- F-covered Si(100)-p(2×1) with all dimers doubly occupied (one F per dimer Si), C atom (in C5H2F6O2; bonded to H and 2 C) of reacted hexafluoroacetylacetone (enol) (inserted into a surface Si-Si bond), surface concentration Γ = 0.85 nm⁻²: HSE06 ΔSCF on r²SCAN+rVV10 geometries (remark: not checked against measurements; other products may be lower) C 1s CLS (ref. C bonded to H and 2 C in Hhfac gas) -1.38 eV
- α-cristobalite SiO2(101) with 4.9 single Si-OH groups per nm², reaction O-GaEt2* + O3 → O-GaEt(OOOEt)* (oxidant's insertion; following O-H* + GaEt3 → O-GaEt2* + C2H6; the grafted Ga is bonded to one O and one OH of the surface), 1.63 nm² slab cell: rev-vdW-DF2//r²SCAN+rVV10 (remark: not checked against measurements) reaction energy ΔE, separated reactants → product -2.96 eV, reaction energy ΔE, separated reactants → product, at the most favorable site found -3.11 eV
- elementary step SiH2I2* → SiH2I* + I* on tetragonal MoSi2(112) (Si termination) with CO pre-adsorbed at 9.7 per nm², simulation cell of 1.24 nm² in the surface plane: r²SCAN+rVV10//rev-vdW-DF2 (remark: the same calculation in rev-vdW-DF2 missed its lab check on clean surfaces' barriers; the layer has a lower arrangement that the search missed; the barrier may be too high, as the path starts above the reactants' lowest state; the surface itself rearranges; counts from the reactant's rearranged layer; the top may be too high, as its layer is in a higher form than the reactant's; may include a further rebuilding of the surface; it binds differently on the clean surface) E_TS(covered) − E_TS(clean), both relative to the gas phase 2.00 eV
- Si(OSiH3)2(CH3)–OSiH3 + H3PO4 (aqueous Si–O cleavage, low-k organosilicate cluster model), explicit solvation by 3 further H2O, 1 mol dm⁻³ etchant, by an associative mechanism: LC-ωPBE-D3(BJ)/SMD//B3LYP-D4 (remark: this method missed its lab check) log10 of the reaction rate per bond in 1/s from the Eyring equation at 25 °C with 1 M etchant -1.9
- single adatom of Pb on a one-layer-thick MoTe2 sheet: PBEsol (remark: the same calculation in r2SCAN+rVV10 missed its lab check on metal adatoms) adsorption energy relative to the free atom (negative = bound) -1.200 eV
- amorphous 3:2:1 indium-gallium-zinc oxide, Zn atom (bonded to 4 O at 1.95 to 2.13 Å), defect-free quenched configuration #8: r²SCAN (remark: such values missed their lab check; a learned potential made the glass) ⁶⁷Zn quadrupolar coupling constant C_Q 27.1 MHz, η (EFG) 0.40
- amorphous Ga-Zn oxide (Ga:Zn = 1:2), O atom (bonded to 3 Ga at 1.84 to 1.96 Å), defect-free, quenched sample 5: HSE06 on r²SCAN geometries (remark: such values missed their lab check; a learned potential made the glass) ¹⁷O QCC (C_Q) 4.42 MHz
- In_As near the HfO2/In-terminated InAs(001) interface, 5.0 Å into the InAs from interface 2, the lower cation-terminated (001) face of InAs against HfO2, at a site bonded to 4 In: HSE06 (remark: one site in one model; a metastable level; includes a wider rearrangement of the stack; its depth differs with its charge; this method missed its lab check; includes rebonding) position of the vertical +4 → +3 level above the top of the valence band of InAs 0.55 eV, E_relax after vertical transition (+4 → +3) 0.47 eV, position of the vertical +3 → +4 level above the top of the valence band of InAs -0.39 eV, E_relax after vertical transition (+3 → +4) 0.47 eV, ΔQ = (Σ m_i ΔR_i²)^½ between charge states +4 and +3 7.6 amu^½ Å
- reaction Ru(dmpd)2* → Ru(CH3C(CH)CHC(CH2)CH3)(dmpd)* + H* on Ru(10-15) precovered with 5.9 O per nm², 1.69 nm² cell, dmpd: 2,4-dimethylpentadienyl: r²SCAN+rVV10//rev-vdW-DF2 (remark: the same calculation in rev-vdW-DF2 missed its lab check on clean surfaces' barriers; the layer rearranges into a higher form than its reference, and a lower one may exist; the search may have missed a lower arrangement of the layer) activation energy from the adsorbed reactant 0.47 eV, transition-state energy relative to the gas-phase reactant -2.91 eV
- the reaction Al(N(CH3)2)3* + CuCl* → Al(N(CH3)2)3Cl* + Cu* on Al/Cu-terminated θ-CuAl2(101): rev-vdW-DF2 (remark: this method puts whole depositions too far uphill; the surface itself rearranges) reaction energy for separately adsorbed reactants and products -0.14 eV
- an O vacancy near the interface of orthorhombic Hf0.5Zr0.5O2(100) on amorphous Al2O3, 5.1 Å into the amorphous Al2O3 from interface 2, at a site bonded to 3 Al: TASK (remark: one site in one model; shallow levels aren't counted; a lower structure may be missing) favored charge state at E_F = E_V of orthorhombic Hf0.5Zr0.5O2 2 e, preferred charge state with E_F at the bottom of the conduction band of orthorhombic Hf0.5Zr0.5O2 0.00 e
- cyclo[C(CH3)(SiCl3)CHCHCHCH](ads) → MeCp(ads) + SiCl3(ads) on ZrSi2(021) with Si termination (c < a < b setting): rev-vdW-DF2 (remark: this method missed its lab check; further bonds break past the saddle) activation energy from the adsorbed reactant 1.38 eV, transition-state energy relative to the gas-phase reactant 0.26 eV
- TiSi in Pnma, Nb migration by the vacancy mechanism, on Ti's site, paired with a vacancy of Ti, axes b < c < a: r²SCAN (remark: this method missed its lab check) E_a for diffusion at constant c_v 3.80 eV
- monoclinic O2Zr in P2_1/c, monoclinic, complex formed by a substitutional Ta impurity at the Zr site and an O monovacancy, minimum-energy configuration at every charge state: r²SCAN (remark: not checked against measurements) relaxation volume in charge state -1 with the Fermi level at the valence band maximum -4.0 Å³, charge-state -1 relaxation volume, Fermi level pinned to the conduction band edge -4.1 Å³, sensitivity of the defect formation energy to biaxial tensile strain in the (001) plane, charge state -1, electron chemical potential at the VBM -18 meV/%, ∂E_form/∂ε for [100] uniaxial loading with free lateral relaxation, tensile strain positive, charge -1, Fermi energy at the VBM -17 meV/%
- reaction HCOOH* → HCO* + OH* on Mo(110) precovered with 1.1 PhMe per nm², simulation cell of 1.75 nm² in the surface plane: harmonic transition-state theory on optB88-vdW//rev-vdW-DF2 (remark: the same calculation in rev-vdW-DF2 missed its lab check on clean surfaces' barriers) log10 of the forward rate coefficient in s⁻¹ at 200 °C 10.5, log10 of the forward rate coefficient in s⁻¹ at 300 °C 11.0, log10 of the forward rate coefficient in s⁻¹ at 400 °C 11.4, log10 of the reverse rate coefficient in s⁻¹ per surface site at 300 °C, for unit coverages of the reacting species -2.5
- amorphous 1:4:1 indium-gallium-zinc oxide, Ga atom (with a share of the trapped electrons; neighbours O at 1.85, 1.87 and 1.92 Å; nearest metal In at 2.67 Å; 1.46 Å from the defect) at an O vacancy holding one H (charge -1; as H on metal; the missing O was bonded to 1 In, 1 Ga and 1 Zn; nearest metals Ga at 1.5 Å, In at 1.8 Å, Zn at 2.3 Å, In at 3.4 Å and Ga at 3.6 Å): r²SCAN (remark: such values missed their lab check; a learned potential made the glass; metals trap two of the electrons, and in HSE06 such forms are almost never as stable as charge +1) nuclear quadrupole coupling constant C_Q of ⁷¹Ga 13.2 MHz, η (EFG) 0.43
- C in Fd-3m, Pt on C's site, in its lowest form at each charge: DD-r²SCAN principal value of the isotropic elastic dipole tensor, P, for q = -1 and E_F = E_VBM (positive = expansive) 44.8 eV
- CH2CH(CH2)NH2(ads) → CH2CH(CH2)NH(ads) + H(ads) on Al-terminated NiAl(100): r²SCAN+rVV10//rev-vdW-DF2 (remark: not checked against measurements) reaction energy for separately adsorbed reactants and products -0.89 eV
- 2L GaSe in the parallel AbbA BccB structure, 2 GPa out-of-plane compression, bottom-to-top site notation, anions capitalized: rev-vdW-DF2 (remark: not checked against measurements) E_v vs. top-surface vacuum level -5.547 eV, conduction band minimum relative to the top vacuum level -4.318 eV
- anatase O2Ti, substitutional N impurity at the O site, spin state with total moment 2 μB for defect charge +3 and 1 μB for defect charge +2, metastable form of the defect at charge +3: HSE06 (remark: one charge is never the lowest (negative U); one vibration describes it poorly; such barriers missed their lab check, and real ones can be far lower) electron capture barrier E_b (classical, CCD, initial charge state q = +3) 0.20 eV, ΔE_b for e⁻ capture (Marcus), initial charge state +3 0.10 eV
- a rearranged form of bare β-Si3N4(0001), after replacing 2 N by 3 O at 1.3 places per nm², 1.50 nm² cell: r²SCAN+rVV10 (remark: a rebuilt layer, which a real surface needn't reach) shift of the vacuum level from the unmodified surface, relative to the potential deep in the slab 0.26 eV
- gaseous Ru(C2H4)(CO)4, name: tetracarbonyl(ethylene)ruthenium: B2GP-PLYP-D3(BJ)//ωB97X-D3(BJ) (remark: not checked against measurements) adiabatic electron affinity for forming the anion as weakly bound fragments 0.84 eV, VDE (fragmented anion, loosely held together) 2.59 eV
- water attack on cluster-modeled SiO2 (Si(OH)3-OSi(OH)3) with Si-O bond rupture in aqueous solution, associative pathway in pure water, 6 extra explicit H2O: ωB97M-V/C-PCM//B3LYP-D4 (remark: this method missed its lab check) activation free energy at 25 °C (largest rise from the reactants or any earlier minimum) 85.8 kJ/mol, common logarithm of the transition-state theory (TST) rate per bond per second in pure water at 25 °C -2.2
- B4 OZn, complex formed by a substitutional Ag impurity at the Zn site and a substitutional S impurity at the O site, minimum-energy configuration at every charge state: HSE06 (remark: not checked against measurements) change in defect formation energy at -1.5% volumetric strain under hydrostatic deformation, charge state -1, Fermi level at the VBM 237 meV, change in defect formation energy at +1.5% volumetric strain under hydrostatic deformation, charge state -1, Fermi level at the VBM -234 meV, E_form(ε_biax = -2%) − E_form(ε_biax = 0), (001) plane, q = -1, E_F = E_V 275 meV, E_form(ε_biax = +2%) − E_form(ε_biax = 0), (001) plane, q = -1, E_F = E_V -332 meV, E_form(ε = -1%) − E_form(ε = 0), uniaxial σ ∥ [100], q = -1, E_F = E_V, lowest-energy orientation 19 meV, E_form(ε = +1%) − E_form(ε = 0), uniaxial σ ∥ [100], q = -1, E_F = E_V, lowest-energy orientation -70 meV
- bare Ir(111) surface, ordered monolayer of the phosphonic acid C2H7O3P (R-PO(OH)2 → RPO3H* + ½ H2, R = ethyl), molecular coverage 5.24 nm⁻², 1 per periodic cell: optB88-vdW on rev-vdW-DF2 geometries (remark: not checked against measurements; noisy by about 0.05 eV) work function of the bare surface 5.77 eV
- hexagonal La2O3 in P-3m1, Co on La's site, charge +3, spin 5/2, about Cs symmetry, nucleus: O with 1 Co at 1.80 Å and 3 La at 2.59 to 2.75 Å, 1.8 Å from the atom with the most spin, mean of 2 alike: r²SCAN on HSE06 geometries (remark: a lower, rearranged state exists; in a test radical the isotropic part was over 25% off the all-electron value) isotropic hyperfine interaction with the oxygen-17 nucleus -17.7 MHz, anisotropic part b of the ¹⁷O hyperfine interaction (A∥ = a_iso + 2b) 2.20 MHz
- uncovered InAs (110) crystal face, etch step PF3(g) → F (on 1 In) + PF2 (on 1 As) (PF3 breaking its P-F bond), periodic slab with a lateral area of 1.57 nm²: RPBE//r²SCAN+rVV10 (remark: not checked against measurements; the saddle may be that of another motion) activation energy from the adsorbed state 0.73 eV, transition-state energy minus the sum of the isolated reactant energies 0.84 eV, backward barrier 0.25 eV, effective activation energy E_a,eff (greatest rise from any state to any later state) 0.84 eV
- amorphous In-Ga oxide (In:Ga = 1:5), Ga atom (with a share of the trapped electrons; neighbours O at 1.90, 1.95 and 2.04 Å; nearest metal In at 2.66 Å; 2.61 Å from the defect) at interstitial H (charge -1; as a hydroxyl; nearest metals Ga at 2.4 Å, Ga at 2.6 Å, Ga at 2.7 Å, Ga at 2.7 Å and Ga at 2.8 Å): r²SCAN (remark: such values missed their lab check; a learned potential made the glass; metals trap two of the electrons, and in HSE06 such forms are almost never as stable as charge +1) nuclear quadrupole coupling constant C_Q of ⁷¹Ga -35.5 MHz, η (EFG) 0.35
- amorphous In-Zn oxide (In:Zn = 1:1), O atom (of a hydroxyl; neighbours Zn at 1.98 Å (which has 3 O), In at 2.30 Å (6 O), Zn at 2.40 Å (5 O); H at 0.991 Å; 0.99 Å from the defect) at interstitial H (charge -1; as a hydroxyl; nearest metals Zn at 2.3 Å, In at 2.5 Å, Zn at 2.5 Å, Zn at 2.7 Å and In at 3.0 Å): HSE06 ΔSCF on r²SCAN geometries (remark: a learned potential made the glass; it may ionize in a larger cell; metals trap two of the electrons, and in HSE06 such forms are almost never as stable as charge +1; includes a lasting rearrangement of the glass; without the cell's charged background, about 0.2 eV higher per unit of positive charge) O 1s binding energy relative to the average for oxygen in the defect-free film 0.45 eV
- 2×1-reconstructed (100) face of germanium with one hydrogen atom chemisorbed on every dimer atom, band of the symmetric C-H stretch of CH3 bonded to N (mixed with the C-H stretch of CH2 bonded to C and N; the higher in wavenumber of 2 such; one mode per cell) at the reacting site after the step Ge-H* + Hf(NEtMe)4 → Ge-Hf(NEtMe)3* + HNEtMe, lateral cell size 1.3 nm²: PBEsol (remark: not checked against measurements; the product may have lower forms) IR intensity per cell from the dynamic dipole normal to the surface 0.3 km/mol
- amorphous 2:1:1 indium-gallium-zinc oxide, O atom (neighbours Ga at 1.81 Å (which has 4 O), In at 2.08 Å (6 O)), sample 8, generated by quenching, no defect introduced, smeared by 1 eV, energy axis anchored to the peak position measured for ZnO: LAK with a full core hole on r²SCAN geometries (remark: such values missed their lab check; a learned potential made the glass) oxygen K-edge XAS onset (0.25 Mb cross-section threshold) 531.30 eV, E_centroid (O K-edge XAS, 528–548 eV) 538.39 eV, 1st peak energy in O K-XANES (of 3 peaks) 532.9 eV, O K-edge XAS peak position (peak 2 of 3) 537.4 eV, O K-edge absorption peak energy (3rd of 3 peaks) 546.1 eV
- HfO2 on Si(001) with an interfacial SiO2 layer, Si atom (bonded to 3 Si at 2.34 to 2.40 Å and 1 Al at 2.38 Å; bonded to the added Al; 1.7 Å into the Si from the Si/SiO2 interface at the channel's upper face) at a Si dangling bond (backed by two Si and one O) with Al in place of the Si (charge 0; 0.7 Å into the Si from the Si/SiO2 interface at the channel's upper face) in a stack: r²SCAN ΔSCF on HSE06 geometries (remark: atoms' shifts narrowly missed their lab check; one small model of the interface; the frozen core made Si's shifts 12% too large in test molecules) change in the same atom's Si 2p binding energy on introducing the defect -0.26 eV